transition-state theory with Eckart tunneling on r2SCAN-D4//ωB97X-D3(BJ) run on vapor-phase ligand metathesis of Ti(CH3)Cl3 with Zn(C2H5)2 giving Ti(C2H5)Cl3 and Zn(C2H5)(CH3) (remark: not checked against measurements; a lower saddle may exist) finished: log10(k_∞/cm³ molecule⁻¹ s⁻¹) at 100 °C = -19.3, log10(k_∞/cm³ molecule⁻¹ s⁻¹) at 200 °C = -18.7, log10(k_∞/cm³ molecule⁻¹ s⁻¹) at 300 °C = -18.2, log10(k_∞/cm³ molecule⁻¹ s⁻¹) at 400 °C = -17.9
PBEsol on HSE06 geometries run on sinoite (Si2N2O), vanadium-on-Si substitution, charge -2, spin 3/2, about C1 symmetry, nucleus: Si with 1 O at 1.65 Å and 3 N at 1.65 to 1.76 Å, 2.99 Å from the atom with the most spin finished: Voronoi atomic spin population ρ = 0.028 electrons
HSE06 run on 4H-SiC (P6_3mc), (Ga_Si–V_C) defect complex, 4H polytype, charge 0, spin 1/2, on the hexagonal site of Si and the quasi-cubic site of C, about Cs symmetry, nucleus: C with 4 Si at 1.87 to 1.89 Å, 1.87 Å from the atom with the most spin, mean of 2 alike finished: isotropic ¹³C hyperfine coupling constant = 26.9 MHz, dipolar part of the ¹³C hyperfine interaction, (A∥ − A_iso)/2 = 3.53 MHz, Voronoi atomic spin population ρ = 0.041 electrons, s-projected spin magnetization within the atom's PAW sphere = 0.004 electrons, integrated p spin density inside the atomic PAW sphere = 0.016 electrons
transition-state theory with Eckart tunneling on ωB97M-V//ωB97X-D3(BJ) run on gas-phase protolysis Pt(MeCp)(CH3)(NH2)2 + NH3 → Pt(MeCp)(NH2)3 + CH4 (remark: this method missed its lab check on rates) finished: log10(k_∞/cm³ molecule⁻¹ s⁻¹) at 100 °C = -41.6, log10(k_∞/cm³ molecule⁻¹ s⁻¹) at 200 °C = -36.0, log10(k_∞/cm³ molecule⁻¹ s⁻¹) at 300 °C = -32.2, log10(k_∞/cm³ molecule⁻¹ s⁻¹) at 400 °C = -29.5
r2SCAN + transition-state theory run on H_i in a-In-Zn-O (In:Zn = 2:1), realization no. 8 of the 168-atom cell (remark: a learned potential made the glass; the activation energy is too high, to judge by measurements; corrected for the glass's own relaxation) finished: lg(D / cm² s⁻¹) at 100 °C for q = +1 = -17.1, lg(D / cm² s⁻¹) at 200 °C for q = +1 = -13.7, lg(D / cm² s⁻¹) at 300 °C for q = +1 = -11.5, lg(D / cm² s⁻¹) at 400 °C for q = +1 = -9.9
binary-encounter-Bethe (BEB) theory on G0W0 levels//ωB97X-D3(BJ) run on gaseous Sr(OH)2, name: dihydroxostrontium (remark: not checked against measurements) finished: Maxwellian-averaged ionization rate coefficient at an electron temperature of 2 eV = 4.5e-16 m³/s, Maxwellian-averaged ionization rate coefficient at an electron temperature of 3 eV = 3e-15 m³/s, Maxwellian-averaged ionization rate coefficient at an electron temperature of 5 eV = 1.6e-14 m³/s, Maxwellian-averaged ionization rate coefficient at an electron temperature of 10 eV = 7e-14 m³/s
r2SCAN+rVV10 run on 6-fold site of α-AlF3(01-12), reaction AlI2* + F* → Al vacancy + AlFI2(g) at a top Al atom (originally bonded to 6 F), surface area of 1.92 nm² per cell (remark: not checked against measurements; a state may be metastable) finished: desorption energy of the etching product = 4.79 eV
BEEF-vdW + harmonic transition-state theory on rescaled rev-vdW-DF2 geometries and vibrations run on outward hopping of O at the Si termination of ZrSi2(021), axes c < a < b, the most weakly bound atom of an adsorbed layer of 9.8 O atoms/nm² (6 per cell), with the others left on the surface, from its most stable site up to 2.58 Å deep to that on the surface (remark: not checked against measurements; metastable, as a structure with a displaced host atom lies lower; magnetic, but relaxed without spin) finished: log10 k (k in s⁻¹) at 200 °C = 10.0, log10 k (k in s⁻¹) at 300 °C = 10.5, log10 k (k in s⁻¹) at 400 °C = 10.9
PBEsol run on Zn at the fcc Ir Σ5 (310)[001] symmetric tilt GB, solute coverage of one atom per 0.94 nm² (remark: only its sign in r2SCAN was checked against measurements) finished: free-surface minus interface segregation energy per solute atom (Rice-Wang, negative = embrittling), with the most stable site on either fracture surface = -1.25 eV
HSE06 on r2SCAN geometries run on non-crystalline InGaZnO4, In atom (bonded to 6 O; 3.87 Å from the defect) at an O vacancy holding one H (charge -1; as H on metal; the missing O was bonded to 2 In and 1 Zn; nearest metals In at 1.8 Å, In at 1.9 Å, Zn at 2.2 Å, Ga at 2.8 Å and Ga at 3.0 Å) (remark: such values missed their lab check, which had only other elements; a learned potential made the glass; the structure isn't a minimum in HSE06; it may ionize in a larger cell; metals trap two of the electrons, and in HSE06 such forms are almost never as stable as charge +1) finished: ¹¹⁵In nuclear quadrupole coupling constant (C_Q) = 339 MHz
optB88-vdW on rev-vdW-DF2 geometries run on bare Ta(110), ordered monolayer of the alkyne C6H10 (R-C≡CH → RCC* + ½ H2, R = butyl) (remark: this kind of calculation missed its lab check) finished: packing density with the lowest energy per molecule among 3.72, 4.35 and 5.21 = 4.35 molecules/nm²
HSE06 run on wurtzite AlN, (Hf_Al–V_N) defect complex, charge +1, spin 1/2, about Cs symmetry, nucleus: N with 4 Al at 1.88 to 1.91 Å, 3.57 Å from the atom with the most spin, mean of 2 alike finished: ¹⁴N A-tensor eigenvalue of smallest magnitude = 4.93 MHz, intermediate-magnitude principal value of the ¹⁴N hyperfine tensor = 5.00 MHz, largest-magnitude principal value of the ¹⁴N hyperfine tensor = 7.23 MHz, part of the ¹⁴N hyperfine constant a_iso due to core-electron spin polarization = -0.54 MHz
optB88-vdW//rev-vdW-DF2 run on the reaction Mo(C6H6)(CO)3* + O* → Mo(cyclo[CCHCHCHCHCH])(CO)3* + OH* on Mo(110) precovered with 9.1 O per nm², 1.75 nm² cell (remark: the same calculation in rev-vdW-DF2 missed its lab check on clean surfaces' barriers; the barrier may be far too high, as the path may not begin at the reactant's lowest pose; the clean surface's cell may differ in width; it binds differently on the clean surface) finished: ΔE_TS relative to the clean surface (gas-phase reference for both) = 1.83 eV
RPBE//rev-vdW-DF2 run on the reaction SiH3N(CH3)2* → N(CH3)2* + SiH3* on Si-terminated NbSi2(10-12) precovered with 7.8 CH3 per nm², 1.53 nm² cell (remark: the saddle has no imaginary mode on a rigid slab; the surface itself rearranges; the layer rearranges into a higher form than its reference, and a lower one may exist; may include a further rebuilding of the surface) finished: E_TS relative to the gas-phase reactant = 2.84 eV
RPBE run on 2H-WS2 (P63/mmc), Ta on W's site next to interstitial H, 2H polytype, at the measured lattice, charge 0, C2v symmetry, local vibrational mode: the highest of 4 finished: harmonic vibrational frequency = 1618 cm^-1
r2SCAN run on a-InZnO (In:Zn = 1:1), In atom (bonded to 6 O; 3.84 Å from the defect) at an O vacancy with one H 2.0 Å away (charge -1; as H on metal; the missing O was bonded to 3 In and 1 Zn; the metals nearest to the vacant site are Zn at 1.5 Å, In at 2.0 Å, In at 2.3 Å, In at 2.8 Å and In at 3.0 Å) (remark: such values missed their lab check, which had only other elements; a learned potential made the glass; it may ionize in a larger cell; metals trap two of the electrons, and in HSE06 such forms are almost never as stable as charge +1) finished: ¹¹⁵In nuclear quadrupole coupling constant (C_Q) = 242 MHz, asymmetry parameter of the nuclear quadrupole interaction = 0.58
PBEsol on r2SCAN geometries run on TiC (Fm-3m), indium impurity atoms dissolved, chemical potentials bounded by the elemental phases or spontaneous vacancy formation, competing compounds not considered (remark: not checked against measurements) finished: equilibrium interstitial diffusion activation energy Q in the Ti-rich limit, measured from its lowest-energy site = 8.29 eV, equilibrium interstitial diffusion activation energy Q in the C-rich limit, measured from its lowest-energy site = 8.36 eV
HSE06 on r2SCAN geometries run on a-InZnO (In:Zn = 1:2), O atom (bonded to 3 In and 1 Zn; 2.76 Å from the defect) at interstitial H (charge -1; as H on metal; nearest metals Zn at 1.6 Å, Zn at 1.8 Å, Zn at 2.5 Å, In at 2.9 Å and Zn at 3.3 Å) (remark: such values missed their lab check; a learned potential made the glass; usually not the lowest form at this charge) finished: ¹⁷O QCC (C_Q) = -2.34 MHz
HSE06-D3(BJ)//r2SCAN+rVV10 run on bare GaAs (001) face with the α variant of the centered 4×4 reconstruction, reaction As4(g) → As4* (adsorption of a growth species), A = 1.28 nm² per surface cell (remark: not checked against measurements) finished: adsorbate binding energy E_b (negative if bound) = -1.59 eV
optB88-vdW on rev-vdW-DF2 geometries run on bare monoclinic ZrO2(-111), ordered monolayer of the alcohol C4H10O (R-OH → RO* + H*, R = butyl, H* on a surface anion), 4.51 molecules per nm², 2 per cell (remark: this kind of calculation missed its lab check; such changes were mostly too negative; protons moved, so the layer isn't quite the equation's product) finished: change in work function after coating, taken as the vacuum-level step with band bending neglected = -1.47 eV
ωB97X-D3(BJ) run on gas-phase protolysis MgCp2 + N2H4 → Mg(NH2NH)Cp + CpH finished: bond length r(Mg–C) (reactant 1, reacting bond) = 2.32 angstrom, Mayer bond order of the first reactant's reacting magnesium–carbon bond = 1.33, Hirshfeld atomic charge on magnesium in reactant 1 = 0.49 e, length of the reacting H–N bond in the second reactant = 1.02 angstrom, H-N Mayer BO (reacting bond, reactant 2) = 0.99
HSE06 run on diamond cubic Si, (Zn_Si–Cr_i) defect complex, charge -1, spin 5/2, about C3v symmetry, nucleus: Si with 4 Si at 2.36 Å, 4.59 Å from the atom with the most spin, mean of 3 alike finished: Voronoi atomic spin population ρ = 0.009 electrons, s-projected spin magnetization within the atom's PAW sphere = 0.002 electrons, integrated p spin density inside the atomic PAW sphere = 0.001 electrons, d contribution to the site's PAW-sphere spin magnetisation = 0.001 electrons
r2SCAN+rVV10 run on pristine monoclinic WO3(001) slab after swapping 0.9 O atoms per nm² for 2 Br atoms each, surface area of 1.08 nm² per cell finished: number of severed backbonds in the slab cell = 0
r2SCAN+rVV10 run on alpha-cristobalite SiO2 (101) surface carrying 4.9 × 10¹⁴ single silanols/cm², band of the Si-O stretch of OH bonded to Si (mixed with the motion of the slab's own bonds; the higher in wavenumber of 2 such; 2 modes per cell) at the reacting site after the step O-SiMe3* + ZrCl4 → O-ZrCl3* + SiMe3Cl (earlier: SiMe3(NMe2) binds at O-H and loses NMe2 as HNMe2), in-plane cell area of 1.6 nm² (remark: not checked against measurements; the product may have lower forms) finished: I_IR per cell (E ⊥ surface) = 1.2 km/mol
HSE06 on r2SCAN geometries run on amorphous Ga-Zn oxide (Ga:Zn = 1:2), O atom (of a hydroxyl; neighbours Zn at 1.91 Å (which has 4 O), Zn at 2.03 Å (4 O), Zn at 2.19 Å (5 O); H at 1.027 Å; 1.03 Å from the defect) at interstitial H (charge -1; as a hydroxyl; nearest metals Zn at 2.2 Å, Zn at 2.4 Å, Zn at 2.5 Å, Zn at 2.6 Å and Zn at 2.7 Å) (remark: such values missed their lab check; a learned potential made the glass; metals trap two of the electrons, and in HSE06 such forms are almost never as stable as charge +1; includes a lasting rearrangement of the glass) finished: ¹⁷O QCC (C_Q) = 4.08 MHz, asymmetry parameter of the nuclear quadrupole interaction = 0.38
harmonic transition-state theory on rev-vdW-DF2 run on elementary step TaBr5* → TaBr4* + Br* on TaSi2(10-12) (Si termination) with N(CH3)2 pre-adsorbed at 3.9 per nm², in-plane cell area 1.53 nm² (remark: this method missed its lab check on clean surfaces' barriers; it may split as it lands; the surface itself rearranges; may be too fast, as any rise to the separated fragments isn't counted) finished: 200 °C forward rate constant, log10(k/s⁻¹) = 6.0, 300 °C forward rate constant, log10(k/s⁻¹) = 7.2, 400 °C forward rate constant, log10(k/s⁻¹) = 8.0
HSE06 run on monoclinic HfO2, P_O, Wyckoff 4e, neighbour shell 3 × Hf + 1 × O, d_avg = 2.19 Å finished: shortest P–O separation, defect charge +7 = 1.52 angstrom, displacement of P from the lattice site in charge state +7 = 2.51 angstrom
optB86b-vdW run on a bilayer of PtSSe (S-Pt-Se from the bottom) in AbC AbC stacking, sites lettered from the bottom, anions in capitals (remark: not checked against measurements) finished: potential step (top vacuum minus bottom vacuum) = 1112.8 mV, rigid-layer shear (C) mode frequency = 27.5 cm^-1, wavenumber of the rigid-layer breathing mode = 26.2 cm^-1
PBE0-D3(BJ) on r2SCAN+rVV10 geometries run on glassy Al3O3N, reaction Al-N + H2 → Al-H + H-N of one molecule with one Al-N bond, one representative site: d(Al–N) = 1.97 Å, attacked Al neighbors 3 O + 2 N, leaving N neighbors 4 Al, ∠Al–N–Al = 88°, 98°, 124° from this bond (remark: a learned potential made the glass) finished: calculated Γ-point band gap of the cell before the molecule is introduced = 5.61 eV, calculated Γ–Γ gap of the periodic cell at the reactant-complex geometry = 5.62 eV, calculated electronic gap of the cell at k = 0 in the transition state (TS) = 4.78 eV, calculated Γ-point electronic gap of the cell in the reaction's final state = 5.43 eV
r2SCAN+rVV10 run on BN (P63/mmc), layered hexagonal structure, in shear on (10-10) along [-12-10], other stresses relaxed (remark: not checked against measurements; in r2SCAN+rVV10 an instability sets in before the peak) finished: engineering shear strain γ at the ideal shear strength = 38.5 %
HSE06 run on wurtzite ZnO, (Ag_Zn–S_O) defect complex, lowest-energy structure taken separately for each charge (remark: not checked against measurements) finished: formation energy change ΔE_form at the VBM for defect charge +3 and a -1.5% hydrostatic change in cell volume = 390 meV, formation energy change ΔE_form at the VBM for defect charge +3 and a +1.5% hydrostatic change in cell volume = -403 meV, ΔE_form (-2% biaxial strain, (001) plane, q = +3, E_F at VBM) = 684 meV, ΔE_form (+2% biaxial strain, (001) plane, q = +3, E_F at VBM) = -790 meV, strain-induced shift in formation energy for the lowest-energy defect orientation, uniaxial stress along [100], -1% strain, q = +3, E_F = E_VBM = 119 meV, strain-induced shift in formation energy for the lowest-energy defect orientation, uniaxial stress along [100], +1% strain, q = +3, E_F = E_VBM = -91 meV
optB88-vdW//rev-vdW-DF2 run on Al(CH3)2Cl adsorbed on Al-terminated θ-CuAl2(001) precovered with 3.8 (Cp) per nm², in-plane cell area 1.83 nm² (remark: the same calculation in rev-vdW-DF2 missed its lab check on clean surfaces; the surface itself rearranges; an adsorbed state may be short-lived; the search may have missed a lower arrangement of the layer) finished: adsorption energy E_ads (negative = bound) = -1.03 eV